First-principles data

With binary-encounter-Bethe (BEB) theory on Hartree-Fock orbitals with an ωB97M-V threshold, we obtain for gaseous MoH(CO) (name: carbonylhydridomolybdenum) (remark: not checked against measurements; Hartree-Fock's electronic state may differ from DFT's) a total ionisation cross section σ_ion for 50 eV electrons of 8.26 Å², a total ionisation cross section σ_ion for 70 eV electrons of 8.59 Å², a total ionisation cross section σ_ion for 100 eV electrons of 8.34 Å², a total ionisation cross section σ_ion for 200 eV electrons of 6.69 Å², a total ionisation cross section σ_ion for 500 eV electrons of 3.99 Å² and a total ionisation cross section σ_ion for 1000 eV electrons of 2.44 Å².